DFT results

DFT-PBEsol run on Au1 Ni1 O2 in P63/mmc, +1.5% uniaxial strain along [1-100] finished: average strain perpendicular to the loading direction = -0.510 %
DFT-PBEsol run on wurtzite GaAs in P63mc, +1.5% uniaxial strain along [0001] finished: average strain perpendicular to the loading direction = -0.256 %
DFT-PBEsol run on As1 Ga3 Sb2 in I-4m2, -1.2% uniaxial strain along [001] finished: average strain perpendicular to the loading direction = 0.400 %
DFT-PBEsol run on As1 Ni2 Sb1 Zn2 in P4mm, -0.5% uniaxial strain along [001] finished: average strain perpendicular to the loading direction = 0.170 %
DFT-PBE run on Ga1 O3 Sc1 in R3c, -0.8% uniaxial strain along [11-20] finished: average strain perpendicular to the loading direction = 0.278 %
DFT-PBEsol run on Ba1 Y2 Zr1 in P-6m2, -0.5% uniaxial strain along [1-100] finished: average strain perpendicular to the loading direction = 0.144 %
DFT-PBE run on SnSiGe2 in I-42d, +2% uniaxial strain along [001] finished: average strain perpendicular to the loading direction = -0.509 %
DFT-PBE run on BaSrRu2O6 in P4/mmm, -2% uniaxial strain along [110] finished: average strain perpendicular to the loading direction = 0.568 %